Computed values

Q: What does HSE give for Ti4AgAl5 (#123) (uniaxial strain ∥ [001]: +2.4%, transverse dimensions constant)?
A: The density of states within about 0.2 eV of the Fermi level is 0.395 states/eV per atom.

Q: What does LDA give for CaNiSi2 (P63/mmc)?
A: The density of states within about 0.2 eV of the Fermi level is 0.317 states/eV per atom.

Task: estimate the r²SCAN result for BaPtSi3 (#107) ((001) biaxial strain, ε = -3%).
Answer: density of states within about 0.2 eV of the Fermi level 0.292 states/eV per atom, energy relative to the unstrained cell 22.20 meV/atom and mean in-plane stress, positive in tension -6.252 GPa

Q: What does r²SCAN give for WC-type niobium mononitride (+1.5% shear deformation between [0001] and [11-20])?
A: The density of states within about 0.2 eV of the Fermi level is 0.090 states/eV per atom, the energy relative to the unstrained cell is 1.760 meV/atom and the shear stress is 3.402 GPa.

Q: What does LDA give for MgScBi (#129)?
A: The density of states within about 0.2 eV of the Fermi level is 0.878 states/eV per atom.

Task: estimate the r²SCAN result for Ti2Al (#63).
Answer: density of states within about 0.2 eV of the Fermi level 0.816 states/eV per atom

Q: What does HSEsol give for Y3Pd2In3 (#189) ((0001) biaxial strain, ε = -1.6%)?
A: The density of states within about 0.2 eV of the Fermi level is 0.483 states/eV per atom and the mean in-plane stress, positive in tension is -2.404 GPa.

Q: What does vdW-DF-cx give for L10 TiIr?
A: The density of states within about 0.2 eV of the Fermi level is 0.978 states/eV per atom and the mean Fermi velocity is 4.260 10⁵ m/s.

Q: What does HSE give for Sr2ZrTaO6 (#225) (uniaxial strain ∥ [110]: -1.5%, transverse dimensions constant)?
A: The density of states within about 0.2 eV of the Fermi level is 0.173 states/eV per atom.

Task: estimate the r²SCAN result for NbMoCu3Al3 (Pmm2) (-2.4% uniaxial strain along [001]).
Answer: density of states within about 0.2 eV of the Fermi level 0.550 states/eV per atom, energy relative to the unstrained cell 2.805 meV/atom and uniaxial stress, positive in tension -2.333 GPa

Q: What does r²SCAN give for TiPdGe (#189) (uniaxial strain ∥ [0001]: +2.4%, transverse dimensions constant)?
A: The density of states within about 0.2 eV of the Fermi level is 0.536 states/eV per atom, the energy relative to the unstrained cell is 5.918 meV/atom and the uniaxial stress, positive in tension is 4.727 GPa.

Q: What does MS0 give for Co4Ga3Sn (#123) (uniaxial strain ∥ [100]: +1.5%)?
A: The density of states within about 0.2 eV of the Fermi level is 0.502 states/eV per atom.

Task: estimate the AM05 result for TiVGe (I4/mmm).
Answer: density of states within about 0.2 eV of the Fermi level 0.586 states/eV per atom

Q: What does BLYP give for Mn6Ga2C (#225)?
A: The density of states within about 0.2 eV of the Fermi level is 0.699 states/eV per atom, the spin polarisation near the Fermi level is 6.95 % and the largest spin moment on one atom is 1.896 μB.

Q: What does GGA-PBEsol give for AgRu (#123)?
A: The density of states within about 0.2 eV of the Fermi level is 1.391 states/eV per atom, the mean Fermi velocity is 3.702 10⁵ m/s and the largest spin moment on one atom is 0.001 μB.

Task: estimate the GGA-PBEsol result for A15 Mo3Al ((111) biaxial strain, ε = +0.75%) (remark: doubtful: the average over energy may be far from the value at the Fermi level itself, and can even change the other way).
Answer: density of states within about 0.2 eV of the Fermi level 0.445 states/eV per atom